First-principles data

We ran DFT (r2SCAN) on the La-Pt-Ag compound La₂Pt₂Ag₃ [C2/m] and found that its ΔHf is -0.67 eV/atom.

When the La-Cu-Ga compound La₆Cu₅Ga [Cmmm] is calculated with DFT (r2SCAN), the number of 4s electrons per gallium atom in filled states is 1.2, the mean energy of the filled gallium 4s states measured from the Fermi level is -6.01 eV, the number of 4p electrons per gallium atom in filled states is 2.1 and the mean energy of the filled gallium 4p states measured from the Fermi level is -1.47 eV.

When manganese gallium silicide (Mn₂Ga₂Si) [P3̄m1] is calculated with DFT (r2SCAN), the local magnetic moment on Mn is 2.45 μB, the local magnetic moment on Ga is -0.08 μB and the local magnetic moment on Si is -0.09 μB.

We ran DFT (r2SCAN) on lanthanum zinc germanide (LaZn₂Ge₂) [I4/mmm] and found that its product of resistivity and electron mean free path along the least favourable axis is 50.4 ×10⁻¹⁶ Ω m².